formula	space group	functional	B0 [GPa]
monoclinic Fe4Ga2O9	Cc, no. 9	r2SCAN+U	221